First-principles data

| Crystal | System | Functional | Remark | Result |
|---|---|---|---|---|
| gas-phase reaction Al(CH3)2Cl + PH3 → Al(CH3)(PH2)Cl + CH4 | - | ωB97X-D3(BJ) | - | S(TS) − S(separated reactants) at 298 K and 1 bar on the singlet spin surface -152.9 J/(mol K); ZPE correction to the singlet barrier height measured from the isolated reactants 2.2 kJ/mol |
| gas-phase protolysis Rh(cod)Cp + HBr → Rh(cod)Br + CpH | cod: 1,5-cyclooctadiene | ωB97X-D3(BJ) | - | S(TS) − S(separated reactants) at 298 K and 1 bar on the singlet spin surface -153.5 J/(mol K); ZPE correction to the singlet barrier height measured from the isolated reactants 1.5 kJ/mol |
| the gas-phase protolysis SiHCl2NH2 + NH3 → SiCl2(NH2)2 + H2 | - | ωB97X-D3(BJ) | - | S(TS) − S(separated reactants) at 298 K and 1 bar on the singlet spin surface -166.6 J/(mol K); ZPE correction to the singlet barrier height measured from the isolated reactants -0.8 kJ/mol |
| gas-phase silylation Ni(tmeda)Cl2 + SiH4 → Ni(tmeda)(SiH3)Cl + HCl | tmeda: tetramethylethylenediamine | ωB97X-D3(BJ) | - | S(TS) − S(separated reactants) at 298 K and 1 bar on the singlet spin surface -171.1 J/(mol K); ZPE correction to the singlet barrier height measured from the isolated reactants 4.7 kJ/mol |
| gas-phase reaction ReCl5 + HI → ReCl4I + HCl | - | ωB97X-D3(BJ) (ωB97X-V for some structures) | - | S(TS) − S(separated reactants) at 298 K and 1 bar on the triplet path -139.8 J/(mol K); change in zero-point energy on going from the free reactants to the triplet transition state -3.0 kJ/mol |
| gas-phase protolysis Ir(MeCp)(chd) + HBr → Ir(chd)Br + MeCpH | MeCpH: 1-methylcyclopentadiene, chd: 1,3-cyclohexadiene | ωB97X-D3(BJ) | - | S(TS) − S(separated reactants) at 298 K and 1 bar on the singlet spin surface -149.7 J/(mol K); ZPE correction to the singlet barrier height measured from the isolated reactants 9.0 kJ/mol |
| gas-phase protolysis WH2Cp2 + HBr → WHCp2Br + H2 | - | ωB97X-D3(BJ) | - | S(TS) − S(separated reactants) at 298 K and 1 bar on the singlet spin surface -134.7 J/(mol K); ZPE correction to the singlet barrier height measured from the isolated reactants 2.8 kJ/mol |
| gas-phase oxidative addition of H2S to the acetylacetonate complex Rh(C2H4)2(acac), yielding RhH(C2H4)2(acac)(SH) | acac: acetylacetonate | ωB97X-D3(BJ) | - | S(TS) − S(separated reactants) at 298 K and 1 bar on the singlet spin surface -140.2 J/(mol K); ZPE correction to the singlet barrier height measured from the isolated reactants 0.4 kJ/mol |
| bimolecular gas-phase exchange GeH4 + TiCl4 → GeH3Cl + TiHCl3 | - | ωB97X-D3(BJ) | - | S(TS) − S(separated reactants) at 298 K and 1 bar on the singlet spin surface -127.7 J/(mol K); ZPE correction to the singlet barrier height measured from the isolated reactants 5.1 kJ/mol |
| the gas-phase addition MoO2Br2 + HF → MoO(OH)Br2F | - | ωB97X-D3(BJ) | - | S(TS) − S(separated reactants) at 298 K and 1 bar on the singlet spin surface -143.6 J/(mol K); ZPE correction to the singlet barrier height measured from the isolated reactants 0.4 kJ/mol |
| gas-phase oxidative addition RhCp(CO) + HF → RhHCpF(CO) | - | ωB97X-D3(BJ) | - | S(TS) − S(separated reactants) at 298 K and 1 bar on the singlet spin surface -143.8 J/(mol K); ZPE correction to the singlet barrier height measured from the isolated reactants 0.9 kJ/mol |
| the gas-phase protolysis Ru(Me-amd)2(CO)2 + N2H4 → Ru(Me-amd)(NH2NH)(CO)2 + HMe-amd | HMe-amd: N,N'-dimethylacetamidine, Me-amd: N,N'-dimethylacetamidinate | ωB97X-D3(BJ) | - | S(TS) − S(separated reactants) at 298 K and 1 bar on the singlet spin surface -194.8 J/(mol K); ZPE correction to the singlet barrier height measured from the isolated reactants -0.2 kJ/mol |
| gas-phase oxidative addition Ru(CH3)Cp(CO) + CH3CH2I → Ru(C2H5)(CH3)CpI(CO) | - | ωB97X-D3(BJ) | - | S(TS) − S(separated reactants) at 298 K and 1 bar on the singlet spin surface -197.7 J/(mol K); ZPE correction to the singlet barrier height measured from the isolated reactants 6.0 kJ/mol |
| bimolecular gas-phase exchange SnH2(CH3)2 + BH3 → SnH3(CH3) + BH2CH3 | - | ωB97X-D3(BJ) | - | S(TS) − S(separated reactants) at 298 K and 1 bar on the singlet spin surface -145.3 J/(mol K); ZPE correction to the singlet barrier height measured from the isolated reactants 13.6 kJ/mol |
| protolytic ligand substitution of RuCl4(g) with CH3CH(CH3)OH(g) that produces Ru(CH3CH(CH3)O)Cl3(g) and releases HCl(g) | - | ωB97X-D3(BJ) | a ground state's spin is unsure | S(TS) − S(separated reactants) at 298 K and 1 bar on the singlet spin surface -176.8 J/(mol K); ZPE correction to the singlet barrier height measured from the isolated reactants -8.4 kJ/mol |